Computed values

HgN₂ [#12]
functional: PBEsol
remark: without LO-TO splitting
highest-frequency Γ mode without LO–TO splitting: 2420 cm^-1

K2ScInO4 [P2/m], on the lattice of K2TlInO4
functional: PBEsol
remark: without LO-TO splitting
highest-frequency Γ mode without LO–TO splitting: 473 cm^-1